Simulation summary

Crystal; Space group; Case; Method; Remark; Result
ZrTi₂N₃; #164; P incorporated on the N sublattice (PN) (site 2 of 4), 1 in 24; r2SCAN meta-GGA; -; "unit-cell parameter a 3.108 Å; c-axis lattice parameter 15.20 Å; average nearest-neighbor distance at the 6-coordinate dopant site 2.330 Å; volumetric strain based on volume per atom 2.420 %"
Ta2NbMo3; P4/mmm; -; HISS; -; calculated band gap 0.0 eV
Ti₂NbTa₂C₅; #166; -; r2SCAN meta-GGA; -; "unit-cell parameter a 3.126 Å; c-axis lattice parameter 38.22 Å"
CaNiAgGe; P4/nmm; -; r2SCAN meta-GGA; -; density of states within about 0.4 eV of the Fermi energy 0.571 states/eV per atom
Sb₂AsS₂; #12; 2D sheet, 1 layer; HISS+SOC; doubtful: this k-mesh is coarse for a metal; CBM depth below vacuum 3.3 eV
Zr₂Ru₃PdSi₃ (010); #38; 21.7 Å film; r2SCAN+D3(BJ); -; electron work function 3.7 eV
CaSnF₆ (001); #225; 8.4 Å film; HSE12s; -; calculated lowest direct bandgap 8.180 eV
CaPtGeSi₂ (100); #107; 12.8 Å film; DFT (PBEsol); -; density of states within about 0.2 eV of the Fermi energy 0.348 states/eV per atom
Mn₃Al₉Si; #194; -; PBEsol+SOC; doubtful: the moment doesn't fit the electron count, so bands are partly filled on this k-mesh; "highest spin moment of any atom 1.164 μB; maximum magnitude of the site-projected orbital moment 0.019 μB"
InSbSTe₂; #1; neutral vacancy on the Te sublattice (VTe) (site 2 of 4), 30-atom cell; B3PW91; -; "calculated width of the largest electronic gap close to EF 1.256 eV; calculated HOMO-LUMO energy gap ΔEHL 1.256 eV"
Cs₂CaCl₂I₂ (100); #139; 8.1 Å film; HSE06 hybrid DFT; -; "⟨dNN⟩ 3.121 Å; film thickness t from the outermost nuclear positions 5.689 Å; minimum atomic pair distance r_min 2.671 Å"
TaNb7As2P6; Cm; neutral Nb vacancy (site 2 of 7), 32-atom cell; HSE06 hybrid DFT; -; density of states within about 0.4 eV of the Fermi energy 0.315 states/eV per atom
Ga5Al2Sb7; I-4m2; -; r2SCAN meta-GGA; -; "unit-cell parameter a 4.358 Å; c-axis lattice parameter 42.80 Å"
Mg2Zn3S4O; C2; -; MACE-MPA-0+D3(BJ) (machine-learned potential); -; volume 18 A^3/atom
Nb6NiAu; Pm-3; neutral Nb vacancy, 32-atom cell; HISS; -; density of states within about 0.4 eV of the Fermi energy 0.746 states/eV per atom
Li₃LaAg₂Au₂; #12; -; r2SCAN meta-GGA; -; density of states within about 0.4 eV of the Fermi energy 0.389 states/eV per atom